DFT results

We ran MS1 on a neutral V_Ta center in orthorhombic tantalum iron arsenide TaFeAs [Pnma] (simulation box of 24 atoms) and found that its density of electronic states g(E) within roughly 0.4 eV on either side of the Fermi level is 0.619 states/eV per atom. We ran Hartree-Fock+SOC on a Bi_As center in tetragonal CuGa3As2Se2 [P-4m2] (substitution level 1/8) and found that its theoretical widest DOS gap near the Fermi level E_F is 6.202 eV and its theoretical E_LUMO − E_HOMO is 6.202 eV. We ran r2SCAN+rVV10 on Pt substituting for Ni in TiCoNiCu [F-43m] (1 in 8) and found that its density of electronic states g(E) within roughly 0.4 eV on either side of the Fermi level is 0.528 states/eV per atom. When a Cu_Mg center in hexagonal Mg3Pd2AuGa3 intermetallic [P-62m] (substitution level 1/9) is calculated with PBEsol (remark: doubtful), the substitution energy is 1.05 eV.